Formula & System & Method & Shortest bond from adsorbate C to surface Ru [Å] & C-F bond length within the adsorbate [Å] \\
\hline
CF* on O-precovered Ru(0001), 9.8 O nm⁻² & 1.02 nm² cell & rev-vdW-DF2 & 2.01 & 1.31 \\